{"compound": "orthorhombic Ta5CN4", "space_group": "Amm2", "method": "r2SCAN, from the Fermi surface", "⟨ω_p⟩ [eV]": 3.40}
{"compound": "Ti2GaN", "space_group": "P63/mmc", "method": "r2SCAN, from the Fermi surface", "⟨ω_p⟩ [eV]": 3.82}
{"compound": "monoclinic ordered Ta0.5Nb0.5N", "space_group": "Pm", "method": "r2SCAN, from the Fermi surface", "⟨ω_p⟩ [eV]": 3.17}
{"compound": "tetragonal Ta2CN", "space_group": "P4/mmm", "method": "r2SCAN, from the Fermi surface", "⟨ω_p⟩ [eV]": 9.39}
{"compound": "rhombohedral Ta2In2CS2", "space_group": "R-3m", "method": "r2SCAN, from the Fermi surface", "⟨ω_p⟩ [eV]": 5.56}
{"compound": "C14 HfOs2", "method": "r2SCAN, from the Fermi surface", "⟨ω_p⟩ [eV]": 2.95}
{"compound": "SmNi2As2", "space_group": "I4/mmm", "method": "r2SCAN+rVV10, from the Fermi surface", "⟨ω_p⟩ [eV]": 4.43}
{"compound": "KY2CCl2", "space_group": "P63/mmc", "method": "r2SCAN, from the Fermi surface", "⟨ω_p⟩ [eV]": 2.86}
{"compound": "cubic TiW3N4", "space_group": "Pm-3m", "method": "r2SCAN, from the Fermi surface", "⟨ω_p⟩ [eV]": 8.39}
{"compound": "monoclinic Bi3TeSe6", "space_group": "P2_1/m", "method": "r2SCAN+rVV10, from the Fermi surface", "⟨ω_p⟩ [eV]": 1.80}
{"compound": "Sc3TiN4", "space_group": "Pm-3m", "method": "r2SCAN, from the Fermi surface", "⟨ω_p⟩ [eV]": 4.40}
{"compound": "PtSi2", "space_group": "Cmce", "method": "r2SCAN, from the Fermi surface", "⟨ω_p⟩ [eV]": 4.52}
{"compound": "orthorhombic ordered In0.25Ga0.75", "space_group": "Cmcm", "method": "r2SCAN+rVV10, from the Fermi surface", "⟨ω_p⟩ [eV]": 7.07}
{"compound": "orthorhombic Ir2Al3", "space_group": "Immm", "method": "r2SCAN, from the Fermi surface", "⟨ω_p⟩ [eV]": 4.78}
{"compound": "rutile TaO2", "method": "r2SCAN, from the Fermi surface", "⟨ω_p⟩ [eV]": 5.01}
{"compound": "tetragonal Y5Ru2Bi", "space_group": "I4/mcm", "method": "r2SCAN+rVV10, from the Fermi surface", "⟨ω_p⟩ [eV]": 2.46}
{"compound": "orthorhombic NiNb8PTe8", "space_group": "Pba2", "method": "r2SCAN+rVV10, from the Fermi surface", "⟨ω_p⟩ [eV]": 1.82}
{"compound": "hexagonal ordered Hf0.75Ti0.25", "space_group": "P6_3/mmc", "method": "r2SCAN, from the Fermi surface", "⟨ω_p⟩ [eV]": 3.74}
{"compound": "rhombohedral SiP4", "space_group": "R-3m", "method": "r2SCAN, from the Fermi surface", "⟨ω_p⟩ [eV]": 8.85}
{"compound": "trigonal MgZn2Al2Ge2", "space_group": "P-3m1", "method": "PBEsol, from the Fermi surface", "⟨ω_p⟩ [eV]": 4.28}
{"compound": "orthorhombic HoScPd", "space_group": "Pnma", "method": "r2SCAN, from the Fermi surface", "⟨ω_p⟩ [eV]": 2.29}
{"compound": "rhombohedral MoHS", "space_group": "R3m", "method": "r2SCAN, from the Fermi surface", "⟨ω_p⟩ [eV]": 3.84}
{"compound": "tetragonal Pt2Au4Al", "space_group": "I4/mmm", "method": "r2SCAN, from the Fermi surface", "⟨ω_p⟩ [eV]": 7.70}
{"compound": "hexagonal TiTaN2", "space_group": "P6_3/mmc", "method": "r2SCAN, from the Fermi surface", "⟨ω_p⟩ [eV]": 4.25}
{"compound": "tetragonal Au5CdSi", "space_group": "P4/mmm", "method": "r2SCAN, from the Fermi surface", "⟨ω_p⟩ [eV]": 7.23}
{"compound": "hexagonal TaB2", "method": "r2SCAN, from the Fermi surface", "⟨ω_p⟩ [eV]": 9.45}
{"compound": "tetragonal CaN4", "space_group": "I4/mmm", "method": "r2SCAN, from the Fermi surface", "⟨ω_p⟩ [eV]": 4.04}
{"compound": "monoclinic KHf2Zr4As3Te6", "space_group": "Cm", "method": "r2SCAN, from the Fermi surface", "⟨ω_p⟩ [eV]": 3.09}
{"compound": "hexagonal ordered Hf0.5Zr0.5B2", "space_group": "P6/mmm", "method": "r2SCAN, from the Fermi surface", "⟨ω_p⟩ [eV]": 4.62}
{"compound": "tetragonal Lu5CN4", "space_group": "I4/m", "method": "r2SCAN, from the Fermi surface", "⟨ω_p⟩ [eV]": 3.21}
{"compound": "cubic Bi2O3F", "space_group": "Pn-3m", "method": "r2SCAN+rVV10, from the Fermi surface", "⟨ω_p⟩ [eV]": 1.88}